## Ag₂PtF₆ (No. 148)
DD-r²SCANH results
calculated minimum direct band gap: 6.236 eV

## SnHfTa₂S₈ (No. 10)
rVV10 results
average nearest-neighbor distance at the 6-coordinate Ta site: 2.506 Å

## V₂RhC (No. 160)
DFT-r2SCAN results
bulk resistivity at room temperature: 28.5 uOhm cm

## 2H-WSe2 (P63/mmc), +2.4% shear strain between [11-20] and [1-100]
HSE06+D3 results
calculated minimum direct band gap: 2.037 eV
strain-induced change in total energy: 3.135 meV per atom
τ_shear: 2.072 GPa
expt.: unstrained WSe2 (2H, P63/mmc): smallest direct gap 1.73 eV